First-principles data

We ran DFT-PBEsol on CaIn$_2$SiO$_6$ (Cc) (under 6 GPa pressure) (remark: doubtful) and found that its hole eff. mass (directional harmonic avg.) is 2.226 m₀.
We ran r2SCAN+D3(BJ) on stibnite Sb2S3 (Pnma) (-0.75% uniaxial strain along [001]) and found that its hole eff. mass (directional harmonic avg.) is 0.729 m₀, its strain energy is 0.200 meV/atom and its σ (uniaxial, tension positive) is -0.299 GPa.
When monoclinic Cu$_2$SiS$_3$ is calculated with DFT-r2SCAN, the hole eff. mass (directional harmonic avg.) is 0.715 m₀.
We ran DFT (LDA) on Mg$_6$PbO$_8$ (Fm$\bar{3}$m) (remark: doubtful) and found that its hole eff. mass (directional harmonic avg.) is 1.380 m₀.